{"compound": "reaction RhO(cod)* → RhO* + cod* on Rh(111)", "system": "cod: 1,5-cyclooctadiene", "method": "rev-vdW-DF2", "remark": "DFT didn't follow the whole path", "length of the breaking Rh-C bond in the transition state [angstrom]": 2.99, "magnitude of the TS imaginary frequency with the slab atoms held fixed [cm-1]": 42, "total net Bader charge of the adsorbed species in the TS geometry [e]": -0.48, "ΔZPE‡ (forward) [eV]": -0.11}
{"compound": "the reaction Rh(CH3CH(CH2)CH3)* → Rh* + CH3CH(CH2)CH3* on Al/Rh-terminated RhAl(110)", "method": "rev-vdW-DF2", "length of the breaking Rh-C bond in the transition state [angstrom]": 3.98, "magnitude of the TS imaginary frequency with the slab atoms held fixed [cm-1]": 33, "total net Bader charge of the adsorbed species in the TS geometry [e]": -1.59, "ΔZPE‡ (forward) [eV]": -0.02}